When orthorhombic In3P2Sb [Imm2, no. 44] is calculated with PBEsol (remark: doubtful: it includes the strain energy of another functional's geometry), the ΔEf is -0.13 eV per atom. We ran HSE06@PBE on the (010) facet of monoclinic BeZnSTe [Cm, no. 8] (5.8 Å thin film) and found that its ionization energy is 6.23 eV. When a neutral Ge-on-Te antisite (next to 6 Bi) in a sheet of GeBi2Te4 (under +3% of biaxial strain in its plane, 28-atom cell) is calculated with PBE, the thickness between the outermost atoms is 10.83 angstrom, the mean radial displacement of the defect's first coordination shell (positive outward) is -0.189 angstrom and the maximum atomic displacement in the host lattice is 0.251 angstrom. We ran LDA on the (001) facet of rock-salt cadmium monosulfide [Fm-3m, no. 225] (16.2 Å thin film) and found that its ⟨dNN⟩ is 2.635 angstrom, its z_max − z_min of the slab's atomic positions is 13.45 angstrom and its shortest interatomic distance is 2.585 angstrom.